Simulation summary

Sr(OH)Cl·4H2O (space group P-1, #2) by r²SCAN and r²SCAN+rVV10 → highest polar longitudinal frequency 3717 cm-1
Pb2O3 (space group P21/c) by r²SCAN → highest polar longitudinal frequency 541 cm-1
La3CuO6 (space group P2/m, #10) by r²SCAN → highest polar longitudinal frequency 635 cm-1
InGeWO6 (space group P42nm, #102) by r²SCAN+U and HSE06 → highest polar longitudinal frequency 810 cm-1
manganese cordierite Mn2Al4Si5O18 by r²SCAN+U and HSE06 → highest polar longitudinal frequency 1229 cm-1
LaCuSe2 (space group P21/c, #14) by r²SCAN → highest polar longitudinal frequency 213 cm-1
Ag3InTiSe4 (space group P-43m) by r²SCAN and r²SCAN+rVV10 → highest polar longitudinal frequency 313 cm-1
rubidium lithium molybdate (space group Cc, #9) by r²SCAN → highest polar longitudinal frequency 934 cm-1